Computed values

formula	space group	system	functional	result
InAs (indium arsenide)	F-43m, #216	uniaxial strain ⊥ (110), zero transverse strain	DFT (r2SCAN)	σ_true at 1.2% tensile strain 1.18 GPa; σ_true at 3% tensile strain 2.85 GPa; σ_true at 6% tensile strain 5.25 GPa; σ_true at 9% tensile strain 7.21 GPa; σ_true at 12% tensile strain 8.74 GPa; σ_true at 15% tensile strain 9.89 GPa
NbSi2 (niobium silicide)	P6222, #180	C40 phase, under uniaxial tensile stress along [10-10]	DFT (r2SCAN)	σ_true at 1% tensile strain 3.30 GPa; σ_true at 2.5% tensile strain 7.77 GPa; σ_true at 5% tensile strain 14.0 GPa; σ_true at 7.5% tensile strain 18.9 GPa; σ_true at 10% tensile strain 22.5 GPa; σ_true at 12.5% tensile strain 24.8 GPa
RuSi (ruthenium silicide)	Pm-3m, #221	constant hydrostatic P = 4 GPa, tension ∥ [111], other σ_ij relaxed, σ and ε referenced to the state under P alone	DFT (PBEsol)	σ_true at 1% tensile strain 2.28 GPa; σ_true at 2.5% tensile strain 5.78 GPa; σ_true at 5% tensile strain 10.9 GPa; σ_true at 7.5% tensile strain 15.0 GPa
Co	P63/mmc	under a constant hydrostatic pressure of 4 GPa, in tension along [0001], other stresses relaxed, stress and strain counted from the hydrostatic state	RPBE	σ_true at 1% tensile strain 3.47 GPa; σ_true at 2.5% tensile strain 8.17 GPa; σ_true at 5% tensile strain 15.1 GPa; σ_true at 7.5% tensile strain 20.8 GPa; σ_true at 10% tensile strain 25.5 GPa